Formula; Symmetry; Method; Remark; Magnetic moment per atom [Bohr magnetons per atom]
triclinic NiVO3; No. 2; r2SCAN+U; -; 0.00
triclinic CdSn2F9; No. 2; HSEsol; -; 0.00
rhombohedral KTa4C3N2; No. 166; r2SCAN meta-GGA; -; 0.00
monoclinic GdCu2O4; No. 15; r2SCAN meta-GGA; -; 0.00
trigonal YGeTe; No. 164; r2SCAN+rVV10; -; 0.00
tetragonal MnFe3Al4; No. 139; r2SCAN meta-GGA; -; 0.71
monoclinic LaYZr2S6; No. 11; r2SCAN meta-GGA; -; 0.00
CsBa7Sc4Nb4O24; P-43m; r2SCAN meta-GGA; -; 0.00
tetragonal CrIr3; No. 139; r2SCAN meta-GGA; -; 0.00
FeSiAsP; Pnma; r2SCAN meta-GGA; -; 0.00
trigonal S; No. 154; r2SCAN+rVV10; -; 0.00
monoclinic Zr4O6(OH)4·H2O; No. 15; r2SCAN meta-GGA; -; 0.00
Ti5Nb3SnO; C2221; DFT (PBEsol); -; 0.00
RbGd2AlTa2O10; P21/c; r2SCAN+rVV10; -; 0.00
orthorhombic SmVO3; No. 62; r2SCAN+U; 4f moments left out; 0.00
triclinic AgIn3Se5; No. 1; r2SCAN+rVV10; -; 0.00
triclinic Ca7Cu16CoO32; No. 1; r2SCAN+U; the magnetic order is undecided; 0.05
Si3TeO9; P63/m; r2SCAN meta-GGA; -; 0.00
orthorhombic PdO2; No. 62; r2SCAN meta-GGA; -; 0.00
trigonal Sc5ZrN4; No. 164; r2SCAN+rVV10; -; 0.00
tetragonal Ca2Sc8Pt9; No. 123; r2SCAN meta-GGA; -; 0.00
LiBiMg4Te3; R3m; r2SCAN+rVV10; -; 0.00
tetragonal Sc4Zr2Cu8Be12Zn3; No. 139; r2SCAN meta-GGA; -; 0.00
orthorhombic LiLu(CN2)2; No. 60; r2SCAN+rVV10; -; 0.00
orthorhombic ScTaMnFeSi2; No. 26; r2SCAN meta-GGA; -; 0.78
tetragonal Bi3NbV2O12; No. 81; r2SCAN meta-GGA; -; 0.00
cubic Sc2RuPt; No. 225; r2SCAN meta-GGA; -; 0.00
orthorhombic BaCdTiTe4; No. 40; r2SCAN+rVV10; -; 0.00
orthorhombic Ga3IO8; No. 65; optB86b-vdW; -; 0.00
TlZnInF6; Pnma; r2SCAN meta-GGA; -; 0.00
Ti3NbGaGe7; C2; r2SCAN meta-GGA; -; 0.00
K2Au3Te3; P-62m; r2SCAN meta-GGA; -; 0.00